Calculated properties

With r2SCAN+SOC, we obtain for Mg substituting for Ta (6-fold site) in Ta4AlC3 in P63/mmc (12.5% Mg) an average DOS within approximately ±0.4 eV of the Fermi level of 0.238 states/eV per atom.
Calculations on the point defect Nᵢ⁰ in tetragonal C1 Cr1 N2 Ti2 in I4mm (30-atom supercell) with r2SCAN+rVV10 (remark: not the ground state) yield an average DOS within approximately ±0.4 eV of the Fermi level of 0.232 states/eV per atom, a spin polarisation of the electronic states near the Fermi level of -22.23 %, a M_tot per cell of 12.21 μB and a largest local magnetic moment (spin contribution) of 2.340 μB.
Calculations on the point defect V_Ru⁰ (next to 9 Al, 4 Ni and 1 Ru) in orthorhombic Al6 Ni1 Ru3 in Amm2 (30-atom supercell) with DFT (LDA) yield an average DOS within approximately ±0.4 eV of the Fermi level of 0.310 states/eV per atom.
Calculations on the point defect V_Y⁰ (next to 2 Al and 6 Zn) in orthorhombic Al1 Y4 Zn3 in Pmmm (32-atom supercell) with DFT-HSE06 yield an average DOS within approximately ±0.4 eV of the Fermi level of 0.576 states/eV per atom.
Calculations on the point defect V_P⁰ (3-fold site) in tetragonal La2 Ni3 P4 in P4̄m2 (36-atom supercell) with DFT-HSE06 yield an average DOS within approximately ±0.4 eV of the Fermi level of 0.291 states/eV per atom.
With MS-PBEl, we obtain for hexagonal Au1 In3 Pd5 in P6₃/mcm an average DOS within approximately ±0.4 eV of the Fermi level of 0.353 states/eV per atom.
Calculations on the point defect Sn_Ge in tetragonal Ge2 O1 Sc4 in I4/mmm (1 of 10 replaced) with r2SCAN+SOC yield an average DOS within approximately ±0.4 eV of the Fermi level of 0.749 states/eV per atom.
Calculations on monoclinic Ag1 Al7 Pt5 Ru2 in Cm with r2SCAN+SOC (remark: doubtful: the cells may differ in a second way, such as a distortion that only some of them made, so their differences needn't come from the stated change) yield an average DOS within approximately ±0.4 eV of the Fermi level of 0.567 states/eV per atom.